First-principles data

Formula	Space group	System	Theory	Calculated energy gap [eV]
ordered Mg₀.₂Cd₀.₈O	No. 87	uniaxially strained by -2% along [100]	r2SCAN meta-GGA	0.49